rev-vdW-DF2//r²SCAN+rVV10 gives the etch step (*O)SiF3 + PF5(g) → *OPF4 + SiF4(g) (PF5 breaking the last Si-O back bond; once the site has reacted with 1 HF) on α-quartz SiO2(0001) with 9.7 geminal silanols per nm² (1.44 nm² cell) (remark: not checked against measurements; includes a rearrangement after desorption; other bonds change too) a desorption energy of the gas-phase product of -2.15 eV.
HSE06-D3(BJ)//r²SCAN+rVV10 with a CCSD(T) cluster correction predicts that the etch step (*Si)3Si(CH3) + HF(g) + HF(g) → (*Si)2SiF(CH3) + *SiH + HF(g) (HF breaking the Si-Si back bond, with a second HF as the proton's relay) on Si(111):CH3 (one CH3 bound to each first-layer Si) (1.15 nm² cell) (remark: not checked against measurements; a better way to the gas may need less) has a desorption energy of the gas-phase product of 0.25 eV.